{"formula": "Sr₆TeS₄Se", "sg": "C2/m", "case": "at a pressure of 1 GPa", "xc": "SCAN+rVV10", "remark": "doubtful", "electron effective mass m* [m_0]": 0.40}
{"formula": "PtS2Cl6", "sg": "P-1", "case": "at 4 GPa", "xc": "r2SCAN+D3(BJ)", "electron effective mass m* [m_0]": 0.66}
{"formula": "NaCaP", "sg": "F-43m", "xc": "MS2", "electron effective mass m* [m_0]": 0.63}
{"formula": "ordered W₀.₂₅Mo₀.₇₅Se₂", "sg": "P6̄m2", "case": "-2% isotropic strain within the (0001) plane", "xc": "r2SCAN", "electron effective mass m* [m_0]": 0.49}
{"formula": "CHI3", "sg": "P63", "case": "at 8 GPa", "xc": "rVV10", "electron effective mass m* [m_0]": 0.41}
{"formula": "C₁₀H₁₂P₂O₄", "sg": "P1̄", "xc": "r2SCAN+D4", "electron effective mass m* [m_0]": 1.57}
{"formula": "IrSF", "sg": "P3m1", "xc": "r2SCAN+D3(BJ)", "remark": "doubtful", "electron effective mass m* [m_0]": 1.25}
{"formula": "ordered Cu₂ZnSi₀.₅Ge₀.₅S₄", "sg": "C2", "case": "uniaxially strained by +2% along [010]", "xc": "PBEsol", "electron effective mass m* [m_0]": 0.19}
{"formula": "Ca₂ZrPbO₆", "sg": "P2₁/c", "xc": "r2SCAN+rVV10", "electron effective mass m* [m_0]": 0.54}
{"formula": "Ca₃SiN₃", "sg": "R3̄", "case": "lattice parameters set to Sr₃SiN₃ values", "xc": "TASK", "electron effective mass m* [m_0]": 1.09}
{"formula": "C₈H₉NOS", "sg": "P1̄", "case": "at a pressure of 4.5 GPa", "xc": "SCAN+rVV10", "remark": "doubtful", "electron effective mass m* [m_0]": 2.78}
{"formula": "CuAlSnSe₄", "sg": "Imma", "xc": "MS2", "electron effective mass m* [m_0]": 0.15}
{"formula": "fergusonite lutetium orthoniobate", "case": "uniaxially strained by -2% along [010]", "xc": "r2SCAN", "remark": "doubtful", "electron effective mass m* [m_0]": 1.82}
{"formula": "C₂₄H₅₆BiI₉N₄", "sg": "P1̄", "case": "+3% axial strain along [010] at fixed cross-section", "xc": "HISS", "electron effective mass m* [m_0]": 5.32}
{"formula": "C8H20AuF6N4P", "sg": "C2/m", "case": "at 2 GPa", "xc": "r2SCAN+D3(BJ)", "remark": "doubtful", "electron effective mass m* [m_0]": 1.66}
{"formula": "Mg3InN3", "sg": "P63/mmc", "xc": "r2SCAN", "remark": "doubtful: the gap is so narrow that the bands may be inverted", "electron effective mass m* [m_0]": 0.78}
{"formula": "ScCo₂TaO₆", "sg": "R3", "xc": "PBEsol", "remark": "doubtful: the gap is so narrow that the bands may be inverted", "electron effective mass m* [m_0]": 0.75}
{"formula": "ordered BeZnS₀.₅Te₁.₅", "sg": "R3m", "xc": "r2SCAN", "electron effective mass m* [m_0]": 0.22}
{"formula": "C16H11ClO", "sg": "P1", "xc": "LDA", "remark": "doubtful", "electron effective mass m* [m_0]": 6.07}
{"formula": "C₃H₁₂AlN", "sg": "R3m", "case": "at a pressure of 1 GPa", "xc": "r2SCAN+D3(BJ)-ATM", "remark": "doubtful", "electron effective mass m* [m_0]": 1.63}
{"formula": "boron monoselenide", "sg": "R3̄m", "case": "at a pressure of 2 GPa", "xc": "PBEsol+D3", "electron effective mass m* [m_0]": 0.32}
{"formula": "chalcopyrite copper gallium ditelluride", "sg": "I4̄2d", "case": "uniaxially strained by +3% along [100]", "xc": "GLLB-SC", "electron effective mass m* [m_0]": 0.06}
{"formula": "ordered Ba₀.₂₅Sr₀.₇₅Se₀.₂₅Te₀.₇₅", "sg": "Amm2", "case": "under biaxial strain of +2% in the (010) plane, other dimensions fixed", "xc": "r2SCAN", "remark": "doubtful", "electron effective mass m* [m_0]": 0.39}
{"formula": "Hf2CN4", "sg": "P-3m1", "case": "+2% biaxial strain in the (0001) plane", "xc": "SCAN+rVV10", "electron effective mass m* [m_0]": 0.94}